Computed values

## LiIn(TeO3)2 (P3)
r2SCAN, static, by perturbation theory results
zero-frequency second-order non-linear optical coefficient d of the powder: 3.47 pm/V
maximum static nonlinear optical coefficient d over all directions for parallel polarisations: 4.43 pm/V

## PtGeS (Pmn21)
r²SCAN results
ρ: 9.41 g/cm3
E_compound − E_competing phases: 25 meV per atom
crystal binding energy relative to isolated atoms: 4.82 eV atom⁻¹

## Sc2OS (P63/mmc)
r²SCAN results
formation energy per atom: -2.5 eV atom⁻¹

## MgMn2H (I-4m2, No. 119)
r²SCAN results
calculated energy band gap: 0.0 eV

## BaSrZr2O6 (Pmc21)
r²SCAN results
ρ: 5.80 g/cm3
E_compound − E_competing phases: 11 meV per atom
crystal binding energy relative to isolated atoms: 6.81 eV atom⁻¹

## Ca2Mg3Ag (P63/mmc, No. 194)
r²SCAN results
net spin moment: 0.0 μB per atom

## rock salt MnO
a learned potential, Reuss's bound at 300 K, on a structure that the potential relaxed and DFT didn't results
MLFF Reuss bound on the bulk modulus at room temperature: 154.8 GPa
experimental value: bulk modulus 162 GPa (manganosite, powder, isothermal, static compression)

## ZrSe3 (P21/m, No. 11)
HSE06+D3 results
net spin moment: 0.0 μB per atom

## TiNbSbO6 (P-1, No. 2)
HSE results
calculated smallest direct gap: 3.44 eV

## TaCuB4 (Amm2, No. 38)
r²SCAN results
calculated energy band gap: 0.0 eV

## KTeF5 (Pbcm, No. 57)
r²SCAN results
ρ: 3.58 g/cm3
E_compound − E_competing phases: -42 meV per atom
crystal binding energy relative to isolated atoms: 3.65 eV atom⁻¹
experimental value: density 3.55 g/cm³ (pycnometry in perfluorotetralin)

## SrAs (P-62m, No. 189), temperature: 300, grain: 50
Boltzmann equation in PET-MAD, on a structure that the potential relaxed and DFT didn't results
direction-averaged lattice thermal conductivity at room temperature from the phonon BTE with a machine-learning interatomic potential: 3.43 W/m-K
maximum directional lattice thermal conductivity κ_lat at room temperature (BTE with MLIP force constants): 3.56 W/m-K
κL along the lowest-κ direction at room temperature (MLIP, BTE): 3.36 W/m-K
max/min LTC anisotropy at room temperature (MLIP-BTE): 1.06
isotropic average of κl at room temperature in the absence of isotopic disorder (MLFF-based Boltzmann transport calculation): 3.44 W/m-K
average fractional linewidth Γ/ω at room temperature from the phonon BTE with an ML potential: 1.3 %